When a two-dimensional crystal of indium(II) sulfide is calculated with PBE, the conduction band minimum below the vacuum level is 4.71 eV.

We ran PBE+rVV10L on GaIn₂ (I4/mmm, #139) and found that its mean atomic volume is 24.0 Å^3/atom.